DFT results

Mo(110) with half a monolayer of O adsorbed at three-fold hollows in a (2×1) pattern, C atom (bonded to 3 H and S) of intact adsorbed MeSO3H, adsorbed at a surface density of 0.89 × 10¹⁴ per cm²; r2SCAN+rVV10 (remark: at best metastable, as a reacted form is lower); C-H bond distance: 1.09 angstrom; C-S bond distance: 1.76 angstrom; vertical position with respect to the top non-H surface atom prior to adsorption: 2.8 angstrom
hydroxylated monoclinic HfO2(-111), with 2.3 terminal OH and 2.3 bridging OH per nm², C atom (in C6H17HfN2O; bonded to 2 H, N and C; one of 2 alike) of the adsorbed product of the step O-Hf(NEtMe)3* + H2O → O-Hf(NEtMe)2(OH)* + HNEtMe (earlier: Hf(NEtMe)4 binds at O-H and loses NEtMe as HNEtMe), coverage 0.76 per nm²; r2SCAN+rVV10 (remark: the product may have lower forms); C-H bond distance: 1.10 angstrom; C-N bond distance: 1.46 angstrom; carbon–carbon bond length: 1.53 angstrom; vertical position with respect to the top non-H surface atom prior to adsorption: 3.4 angstrom
amorphous SiO2 with 2.1 OSiMe3 and 2.1 OH per nm², surface C atom (bonded to 3 H, and to O of the adsorbate; 1.9 Å below the adsorbate-free surface's top heavy atom) beside reacted RuO4 (turned into CH3O4Ru (with CH3 from the slab, on Si)), adsorbed at a surface density of 0.69 × 10¹⁴ per cm²; r2SCAN+rVV10 (remark: one small patch, and a learned potential made the glass; the surface is metastable, as it has a lower form; other products may be lower); C-H bond distance: 1.09 angstrom; surface–adsorbate C–O bond length: 1.42 angstrom
p(2×2) asymmetric-dimer reconstruction of clean Si(100), C atom (bonded to 3 H and Al) of intact adsorbed AlMeCl2, adsorbed at a surface density of 0.85 × 10¹⁴ per cm²; r2SCAN+rVV10 (remark: at best metastable, as a reacted form is lower); C-H bond distance: 1.09 angstrom; C-Al bond distance: 1.93 angstrom; vertical position with respect to the top non-H surface atom prior to adsorption: 3.7 angstrom
(2×2)-O_fcc/Ir(111) at θ_O = 0.25, C atom (in CH; bonded to H, and to O and Ir of the surface) of reacted CH2 (split into CH (on Ir and O) and H (on Ir)), adsorbed at a surface density of 0.98 × 10¹⁴ per cm²; r2SCAN+rVV10 (remark: other products may be lower); C-H bond distance: 1.10 angstrom; C–O bond length to the surface: 1.25 angstrom; C–Ir bond length to the surface: 1.96 angstrom; vertical position with respect to the top non-H surface atom prior to adsorption: 0.7 angstrom
bare RuAl(110), C atom (bonded to H and 2 C, and to Ru of the surface; one of 3 alike) of intact adsorbed pyridine, coverage 1.00 per nm²; r2SCAN+rVV10; C-H bond distance: 1.09 angstrom; minimum bond distance r_min(C–C): 1.43 angstrom; max. C-C bond distance: 1.46 angstrom; C–Ru bond length to the surface: 2.18 angstrom; vertical position with respect to the top non-H surface atom prior to adsorption: 2.2 angstrom
clean (100)-oriented TiN surface, C atom (bonded to 3 H and O) of intact adsorbed MeOH, adsorbed at a surface density of 0.86 × 10¹⁴ per cm²; r2SCAN+rVV10; C-H bond distance: 1.09 angstrom; C-O bond distance: 1.43 angstrom; vertical position with respect to the top non-H surface atom prior to adsorption: 3.0 angstrom
(0001)-oriented α-Al2O3 with its surface hydroxylated to 15.3 bridging OH per nm², C atom (in C2H6AlO; bonded to 2 H, C and Al) of the adsorbed product of the step O-AlEt2* + H2O → O-AlEt(OH)* + C2H6 (earlier: AlEt3 monomer binds at O-H and loses Et as C2H6), adsorbed at a surface density of 0.73 × 10¹⁴ per cm²; r2SCAN+rVV10 (remark: the product may have lower forms); C-H bond distance: 1.10 angstrom; carbon–carbon bond length: 1.54 angstrom; C-Al bond distance: 1.98 angstrom; vertical position with respect to the top non-H surface atom prior to adsorption: 2.7 angstrom
gaseous 1-ethylcyclopentadiene (EtCpH), C atom (bonded to H and 2 C; C-C 1.35 to 1.46 Å; the lower in binding energy of 2 such), in the isolated-molecule limit; r2SCAN+rVV10; C-H bond distance: 1.08 angstrom
amorphous Si3N4 with 4.3 NH2 and 4.3 NH per nm², C atom (in C5HF6O2, which has no bond to the surface; bonded to H and 2 C) of reacted hexafluoroacetylacetone (enol) (split into C5HF6O2 (with no bond to the surface) and H (on N)), coverage 0.86 per nm²; r2SCAN+rVV10 (remark: one small patch, and a learned potential made the glass; the surface is metastable, as it has a lower form; other products may be lower); C-H bond distance: 1.08 angstrom; minimum bond distance r_min(C–C): 1.40 angstrom; max. C-C bond distance: 1.41 angstrom; vertical position with respect to the top non-H surface atom prior to adsorption: 2.0 angstrom
Ru(0001) (clean surface), C atom (in C2H5S; bonded to 3 H and C) of the adsorbed product of the step EtSH → SEt* + H* (EtSH dissociates at a bond to H), adsorbed at a surface density of 0.99 × 10¹⁴ per cm²; r2SCAN+rVV10 (remark: the product may have lower forms); C-H bond distance: 1.09 angstrom; carbon–carbon bond length: 1.51 angstrom; vertical position with respect to the top non-H surface atom prior to adsorption: 3.8 angstrom
pristine NiSi(010) in the Pnma setting with b as the smallest lattice parameter, C atom (in CH3AlCl; bonded to 3 H and Al) of reacted AlMe2Cl (split into CH3AlCl (on Ni and Si) and CH3 (on Si)), adsorbed at a surface density of 0.89 × 10¹⁴ per cm²; r2SCAN+rVV10 (remark: the thin slab distorts; the surface is metastable, as it has a lower form; other products may be lower); C-H bond distance: 1.09 angstrom; C-Al bond distance: 1.94 angstrom; vertical position with respect to the top non-H surface atom prior to adsorption: 3.6 angstrom
W(110) (clean surface), C atom (bonded to H, O and C, and to 2 W of the surface) of intact adsorbed MeCHO, adsorbed at a surface density of 0.88 × 10¹⁴ per cm²; r2SCAN+rVV10; C-H bond distance: 1.17 angstrom; C-O bond distance: 1.45 angstrom; carbon–carbon bond length: 1.52 angstrom; shortest C–W bond length to the surface: 2.29 angstrom; largest C(adsorbate)–W(surface) bond distance: 2.44 angstrom; vertical position with respect to the top non-H surface atom prior to adsorption: 1.7 angstrom
monoclinic zirconium dioxide, C(O)–H(i) center, q = -1, 4-coordinate O site, point group C1; PBEsol at r2SCAN's lattice (remark: the structure may be metastable in r2SCAN); carbon–hydrogen bond distance in the defect center: 1.119 angstrom
amorphous InGaZnO4 with 6.9 OH groups/nm², C atom (in C6H17N2OZr; bonded to 2 H, N and C; one of 2 alike) of the adsorbed product of the step O-Zr(NEtMe)3* + H2O → O-Zr(NEtMe)2(OH)* + HNEtMe (earlier: Zr(NEtMe)4 binds at O-H and loses NEtMe as HNEtMe), adsorbed at a surface density of 0.86 × 10¹⁴ per cm²; r2SCAN+rVV10 (remark: one small patch, and a learned potential made the glass; the surface is metastable, as it has a lower form; the product may have lower forms); C-H bond distance: 1.10 angstrom; C-N bond distance: 1.45 angstrom; carbon–carbon bond length: 1.52 angstrom; vertical position with respect to the top non-H surface atom prior to adsorption: 2.4 angstrom
p(2×2) asymmetric-dimer reconstruction of clean Ge(100), C atom (in CH3; bonded to 3 H, and to Ge of the surface) of reacted InMe3 (split into C2H6In (on Ge) and CH3 (on Ge)), adsorbed at a surface density of 0.78 × 10¹⁴ per cm²; r2SCAN+rVV10 (remark: other products may be lower); C-H bond distance: 1.09 angstrom; C–Ge bond length to the surface: 1.97 angstrom; vertical position with respect to the top non-H surface atom prior to adsorption: 1.4 angstrom